formula; symmetry; case; functional; remark; result
SrAl2C2; P-3m1; +1% biaxial strain in the (0001) plane, other dimensions held; LAK; -; "strain energy E_s 2.649 meV atom⁻¹; mean in-plane stress (negative in compression) 3.046 GPa"
MgCdSe2; P-4m2, No. 115; -3.6% isotropic strain within the (001) plane; r²SCAN; -; "strain energy E_s 11.22 meV atom⁻¹; mean in-plane stress (negative in compression) -1.827 GPa"
rutile vanadium dioxide; -; under uniaxial strain of +2% in the [110] direction; PET-OMat-S (machine-learned potential); -; "strain energy E_s 4.849 meV atom⁻¹; stress along the uniaxial loading direction (positive for tension) 7.321 GPa"
SnSiO4; Cmmm, No. 65; +3% isotropic strain within the (010) plane; PBEsol; -; "strain energy E_s 36.59 meV atom⁻¹; mean in-plane stress (negative in compression) 18.63 GPa"
InSnSb; P3m1; +1.5% uniaxial strain along [0001]; LDA; doubtful; strain energy E_s 0.991 meV atom⁻¹
chalcopyrite magnesium silicon arsenide; -; +1.5% isotropic strain within the (001) plane; r²SCAN; -; "strain energy E_s 2.368 meV atom⁻¹; mean in-plane stress (negative in compression) 1.067 GPa"
GaAlNP; R3m; +1% biaxial strain in the (0001) plane; MACE-MPA-0 (machine-learned potential); -; "strain energy E_s 1.732 meV atom⁻¹; mean in-plane stress (negative in compression) 1.728 GPa"
Al3Ga2Sb2As3; Cm; -1% biaxial strain in the (001) plane; PBEsol; -; "strain energy E_s 1.822 meV atom⁻¹; mean in-plane stress (negative in compression) -1.178 GPa"
lithium peroxide; P-62m, No. 189; under uniaxial strain of +3% in the [1-100] direction; PET-OMAD-S (machine-learned potential); -; "strain energy E_s 3.100 meV atom⁻¹; stress along the uniaxial loading direction (positive for tension) 4.055 GPa"
MgY3N; Pm-3m, No. 221; +1.5% isotropic strain within the (001) plane; PET-OMAD-S (machine-learned potential); -; "strain energy E_s 4.251 meV atom⁻¹; mean in-plane stress (negative in compression) 1.974 GPa"
In2Ga2As3Sb; P3m1, No. 156; +0.5% isotropic strain within the (0001) plane; rev-vdW-DF2; -; "strain energy E_s 0.434 meV atom⁻¹; mean in-plane stress (negative in compression) 0.532 GPa"
CdHg2ZnTe4; P-4m2; +2% biaxial strain in the (110) plane, other dimensions held; PBEsol; -; "strain energy E_s 7.172 meV atom⁻¹; mean in-plane stress (negative in compression) 1.689 GPa"
Ba2HgO2Br2; C2/m, No. 12; under uniaxial strain of +2.4% in the [001] direction, other dimensions fixed; r2SCAN+D4; -; "strain energy E_s 2.718 meV atom⁻¹; stress along the uniaxial loading direction (positive for tension) 1.338 GPa"
AtCl3; Cmc2_1, No. 36; under +5.4% shear between [100] and [001]; r2SCAN+rVV10; -; "strain energy E_s 1.367 meV atom⁻¹; shearing stress (τ) 0.263 GPa"
Heusler NbCo2Al; -; under +1.5% shear between [001] and [110]; PET-OMat-S (machine-learned potential); -; "strain energy E_s 1.005 meV atom⁻¹; shearing stress (τ) 1.612 GPa"
lead chloride; P2_1/m, No. 11; +1.5% isotropic strain within the (100) plane; AM05; -; "strain energy E_s 1.185 meV atom⁻¹; mean in-plane stress (negative in compression) 0.431 GPa"
LaYMo2N6; Pm, No. 6; under uniaxial strain of -2.4% in the [001] direction; PBEsol; -; "strain energy E_s 3.003 meV atom⁻¹; stress along the uniaxial loading direction (positive for tension) -2.499 GPa"
zinc-blende indium nitride; -; under uniaxial strain of -1.2% in the [111] direction; PBEsol; -; "strain energy E_s 1.395 meV atom⁻¹; stress along the uniaxial loading direction (positive for tension) -2.349 GPa"
Mg2La2Pd; I4/mmm; +3% biaxial strain in the (001) plane; LDA; -; "strain energy E_s 6.723 meV atom⁻¹; mean in-plane stress (negative in compression) 1.297 GPa"
BaMgOPo; P6_3mc, No. 186; +3% isotropic strain within the (0001) plane; LDA; -; "strain energy E_s 13.99 meV atom⁻¹; mean in-plane stress (negative in compression) 2.664 GPa"
Ag2Al2SSe3; C2, No. 5; under uniaxial strain of +1.2% in the [100] direction; LDA; -; "strain energy E_s 0.461 meV atom⁻¹; stress along the uniaxial loading direction (positive for tension) 0.576 GPa"
Ca2Cd3Se4Te; Cm; +2.25% uniaxial strain along [100]; PBEsol; -; "strain energy E_s 2.795 meV atom⁻¹; stress along the uniaxial loading direction (positive for tension) 1.585 GPa"
M'-yttrium tantalate; P2/c, No. 13; (100) plane strained biaxially by +2%, remaining dimensions unchanged; r²SCAN; -; "strain energy E_s 10.13 meV atom⁻¹; mean in-plane stress (negative in compression) 6.266 GPa"
In4AlPAs4; R3m, No. 160; under uniaxial strain of -3% in the [11-20] direction, other dimensions fixed; PBEsol; -; "strain energy E_s 8.256 meV atom⁻¹; stress along the uniaxial loading direction (positive for tension) -3.402 GPa"
LiVCoAl; F-43m, No. 216; +2.4% isotropic strain within the (001) plane; PBEsol; -; "strain energy E_s 11.28 meV atom⁻¹; mean in-plane stress (negative in compression) 6.300 GPa"
TaVGa; Imma; +1% biaxial strain in the (100) plane; MACE-MPA-0 (machine-learned potential); -; "strain energy E_s 2.985 meV atom⁻¹; mean in-plane stress (negative in compression) 3.063 GPa"
ScGaAlN3; I4mm; -1.6% uniaxial strain along [001]; r²SCAN; -; "strain energy E_s 2.323 meV atom⁻¹; stress along the uniaxial loading direction (positive for tension) -4.721 GPa"
YVO4; I41/amd; -3% biaxial strain in the (001) plane; CHGNet 0.3.0 (machine-learned potential); -; "strain energy E_s 16.01 meV atom⁻¹; mean in-plane stress (negative in compression) -6.434 GPa"
Mg3BN3; P4/mmm; +0.8% biaxial strain in the (001) plane; MS0; -; "strain energy E_s 0.966 meV atom⁻¹; mean in-plane stress (negative in compression) 2.264 GPa"
NaGeSb; P6_3mc, No. 186; (0001) plane strained biaxially by +2%, remaining dimensions unchanged; PET-OMat-S (machine-learned potential); -; "strain energy E_s 5.349 meV atom⁻¹; mean in-plane stress (negative in compression) 1.435 GPa"
Al3PSb2; P3m1, No. 156; under uniaxial strain of +1.6% in the [0001] direction, other dimensions fixed; PET-OMAD-S (machine-learned potential); -; "strain energy E_s 2.355 meV atom⁻¹; stress along the uniaxial loading direction (positive for tension) 1.794 GPa"
InGaPSb; P3m1, No. 156; under +6.75% shear between [0001] and [1-100]; PBEsol+D3; -; "strain energy E_s 8.442 meV atom⁻¹; shearing stress (τ) 1.489 GPa"